Computed values

Compound, System, Theory, Remark, Result
Si(100)(2×1) with two H atoms per dimer (one on each Si), "etch step (*Si)2(*SiH)Si(OCH3) + HCl(g) → (*Si)2SiCl(OCH3) + *SiH2 (HCl breaking the Si-Si dimer bond), 1.18 nm² cell", RPBE//r2SCAN+rVV10, not checked against measurements, binding energy of the reactant to the surface (negative if bound) -0.05 eV; relative energy of the product (separated reactants = 0) -0.25 eV
clean (111) surface of Cu, "reaction F* + SiF3* → SiF4 (ligand's removal by a reducing agent's fragment; following SiF4 → SiF3* + F*; the grafted Si is bonded to two Cu of the surface), 0.88 nm² cell", r2SCAN+rVV10, -, Bader charge on the reacting Si atom in the transition state 2.67 e; Bader charge on the reacting F atom in the transition state -0.76 e
gas-phase abstraction Ti(N(CH3)2)2Cl2 + CH3 → Ti(CH3NCH2)(N(CH3)2)Cl2 + CH4, -, r2SCAN-D4//ωB97X-D3(BJ), the same calculation in ωB97M-V missed its lab check on activation energies, 298 K activation enthalpy for the doublet channel measured from the separated-reactant asymptote 13.7 kJ mol⁻¹
a-InGaZnO (In:Ga:Zn = 1:2:1), "O atom (bonded to 2 In and 2 Zn; 3.08 Å from the defect) at an O vacancy (charge +2; the missing O was bonded to 1 In, 1 Ga and 1 Zn; nearest metals Ga at 1.9 Å, Zn at 2.1 Å, In at 3.0 Å, In at 3.1 Å and In at 3.4 Å)", HSE06 on r2SCAN geometries, "such values missed their lab check; a learned potential made the glass; the structure isn't a minimum in HSE06; includes a lasting rearrangement of the glass; the sign means little, as η is near 1", C_Q(¹⁷O) 1.64 MHz
(110) face of bare tungsten, "ordered monolayer of the thiol C18H38S (R-SH → RS* + ½ H2, R = octadecyl), 3.54 molecules per nm², 1 per cell", optB88-vdW on rev-vdW-DF2 geometries, not checked against measurements; noisy by about 0.05 eV, substrate workfunction (WF) before SAM deposition 5.07 eV
nickel substituted for silicon at the (113) twin boundary in C54-structured TiSi2, "one solute atom per 0.72 nm², with a the shortest axis and c the longest", RPBE, not checked against measurements, "E_seg at the most stable segregation site, relative to a substitutional site in bulk TiSi2 (negative if bound) -1.97 eV"
amine-functionalized monoclinic HfO2(001) bearing 3.8 bridging NH2 and 3.8 bridging OH groups per square nanometer, "O atom (bonded to 2 O) of intact adsorbed O3, coverage 0.95 per nm²", HSE06 ΔSCF on r2SCAN+rVV10 geometries, "not checked against measurements; the surface is metastable, as it has a lower form; at best metastable, as a reacted form is lower; a bond of the surface opens; less sure, as electrons probably drifted into a level that the hole pulls down", O 1s CLS vs. O bonded to 2 O in gas-phase O3 -8.68 eV
O diffusion along the coincidence interface of Mo(110) with two sheets of graphene, "matched at 16:22 surface cells, rotated by 6.2°, graphene strained by -0.1% and -2.6%", rev-vdW-DF2, the same calculation in r2SCAN missed its lab check; an idealized interface, segregation energy referenced to the solute's lowest-energy site in bulk Mo (negative values favor segregation) -2.92 eV
tetragonal P42/nmc Hf0.5Zr0.5O2 with Ba substituting 3.12% of the cation sites and charge-compensating vacancies on 1.56% of the O sites, "clamped to the polar phase's (111) plane at -1% biaxial strain, in its own lowest orientation, one quasi-random Zr16Hf15BaO63 cell", HSE06 on r2SCAN+rVV10 geometries, "not checked against measurements; the tetragonal cell is distorted, and is tetragonal only on average", "highest occupied level relative to that of the polar Pca2_1 film, aligned at the anions -0.03 eV; anion-aligned conduction band edge, with the polar Pca21 film's conduction band edge as zero 0.09 eV"
α-cristobalite SiO2(101) at a surface fluorine density of 4.9 nm⁻², "ligand transfer F* + Htfac → tfac* + HF (tfac = trifluoroacetylacetonate), which hands tfac to a top Si atom (originally bonded to 3 O and 1 F), 1.63 nm² cell", RPBE//r2SCAN+rVV10, not checked against measurements; the product has a lower form, "net reaction energy including product desorption, relative to the separated reactants 1.54 eV; product desorption energy -0.27 eV"
amorphous Ga-Zn oxide (Ga:Zn = 1:1), "Ga atom (bonded to 6 O; to 5 O without the defect; 3.26 Å from the defect) at an O vacancy (charge +2; the missing O was bonded to 2 Ga and 1 Zn; nearest metals Zn at 1.6 Å, Ga at 2.2 Å, Ga at 2.6 Å, Zn at 3.2 Å and Ga at 3.3 Å)", LAK on r2SCAN geometries, such values missed their lab check; a learned potential made the glass; includes a lasting rearrangement of the glass, ⁷¹Ga quadrupolar coupling constant C_Q 21.1 MHz
a Ge dangling bond (backed by two Si and one Ge) near the interface of SiO2 on relaxed Si0.5Ge0.5(001), "0.5 Å into the Si0.5Ge0.5 from interface 2, total charge 0, reaction: Ge• + HF → Ge-F + H", HISS + transition-state theory with a kT/h prefactor, "one path at one site in one model; the released atom ends up bonded, not free; not checked against measurements", log10 of the zero-point-energy-corrected forward reaction frequency in Hz (s⁻¹) at 125 °C -1.6; log10 of the zero-point-energy-corrected forward reaction frequency in Hz (s⁻¹) at 400 °C 4.6; log10(k_rev/s⁻¹) with zero-point energy correction at 125 °C -2.7; log10(k_rev/s⁻¹) with zero-point energy correction at 400 °C 3.9